Formula  Case  Functional  Remark  Weakest principal silicon-29 hyperfine coupling [MHz]  ²⁹Si A-tensor principal component of second-largest magnitude [MHz]  Largest-magnitude principal value of the ²⁹Si hyperfine tensor [MHz]
c-Si  Cu_Si defect, charge 0, spin 1/2, about Cs symmetry, nucleus: Si with 4 Si at 2.35 to 2.36 Å, 3.86 Å from the atom with the most spin, mean of 2 alike  HSE06  not the lowest state that a search found; not HSE06's ground state; may be spin-contaminated; sensitive to the k-mesh; the isotropic part lacks core polarization  -9.33  -9.83  -22.6